## monoclinic CrCuSe4Zr in Cm, monoclinic
r2SCAN+rVV10 results
atomic volume: 20.4 Å³ per atom

## monoclinic F6LiMn2 in Pc, monoclinic
r2SCAN+U results
bulk modulus K: 69 GPa

## monoclinic Au2PS2 in C2/m, monoclinic
r2SCAN+rVV10 results
atomic volume: 21.9 Å³ per atom

## monoclinic Mn2O4Pb in P21/m, monoclinic
r2SCAN+U+rVV10 results
largest atomic magnetic moment: 3.34 Bohr magnetons
magnetic polarization J: 0.00 T
energy by which FM order is favored over the best competing order: -24 meV per magnetic atom

## RaReO3 in Pm-3m
r2SCAN meta-GGA results
atomic volume: 13.7 Å³ per atom

## ThMnCo4 in P63mc
r2SCAN meta-GGA results
net spin moment: 1.65 μB/atom

## orthorhombic Bi2MnTl2 in Ibam, orthorhombic
r2SCAN meta-GGA results
net spin moment: 0.00 μB/atom

## monoclinic K4O7V2 in C2, monoclinic
r2SCAN meta-GGA results
calculated band gap: 3.92 eV

## trigonal MgN2SrZn in P3m1, trigonal
a fit to the RPA's screening (on r2SCAN's bands) results
screening parameter μ: 1.36 Å⁻¹

## monoclinic AsLiSe2 in P21/c, monoclinic
r2SCAN+rVV10 results
formation energy per atom: -0.61 eV/atom

## cubic Li2NaSb in Fm-3m, cubic
r2SCANh results
net spin moment: 0.00 μB/atom

## tetragonal Ca2GdNaS4 in I4/mmm, tetragonal
r2SCAN meta-GGA results
net spin moment: 0.00 μB/atom

## Ni2Ru in Immm
DFT (PBE) results
atomic volume: 11.9 Å³ per atom

## PdSO4 in C2/c
r2SCAN+U results
formation energy per atom: -1.16 eV/atom

## rhombohedral Li6LuSb3 in R-3m, rhombohedral
r2SCAN meta-GGA results
electronic part of the relative permittivity at the r²SCAN level: 11.35

## trigonal AgP2ScSe6 in P-31c, trigonal, start: r²SCAN
GW (G0W0 from r2SCAN) results
calculated band gap: 2.66 eV